Simulation summary

Crystal	Case	Functional	Remark	Nearest Rh neighbour distance from the Ag solute [Å]	net atomic charge of the Ag solute (Bader) [e]	Hirshfeld magnetic moment of the silver solute [μ_B]	Voronoi atomic volume of segregated Ag [Å3]
silver at the coincidence-lattice interface of rhodium (111) with the tantalum-terminated (0001) face of WC-type TaN	most stable site, one solute atom per 1.00 nm², matched at 16:13 surface cells, rotated by 13.9°, TaN strained by 1.5% and 1.5%	r²SCAN	an idealized interface, with no sites tried inside the TaN	2.71	0.04	0.00	14.9